First-principles data

Crystal, Symmetry, Method, Remark, Mean electron mass [electron masses]
Sc4Ba3O9, R-3, r²SCAN+D3(BJ)-ATM, doubtful, 2.01
Rh4TiHf3As4, P-43m, DFT-PBEsol, -, 0.34
Al2B3N4P, Imm2, DFT-r2SCAN, doubtful, 0.50
AlGaSb2O8, P2, DFT-r2SCAN, -, 0.27